Simulation summary

Q: What does DFT (r2SCAN) give for O_i at the 90° Ga-core Shockley partial in GaAs in F4̄3m (Burgers vector 1/6⟨112⟩, line along ⟨110⟩, glide plane (111), core structure: glide set, with the double-period reconstruction, one defect per 16.0 Å of line)?
A: The shortest bond length of O at the dislocation core in the +2 charge state is 1.85 Å, the Löwdin Q(O), core site, charge state +2 is -0.71 e, the distance of the lowest-energy site from the dislocation core centre, charge state +2 is 1.5 Å and the percentage excess in Voronoi volume, in the pristine core, at its preferred site in charge state +2 is 1.1 %.

Task: estimate the DFT (r2SCAN) result for O on Si's site at the Lomer edge dislocation in Si in Fd-3m (Burgers vector 1/2⟨110⟩, line along ⟨110⟩, glide plane (001), core structure: 5/7 ring, one defect per 15.4 Å of line) (remark: the crystal between the cell's cores is strongly sheared).
Answer: nearest-neighbour distance of O in the bulk, charge state 0 1.69 Å, Löwdin atomic charge on O in the bulk (q = 0) -0.78 e and bulk defect relaxation volume (q = 0) -13.0 Å3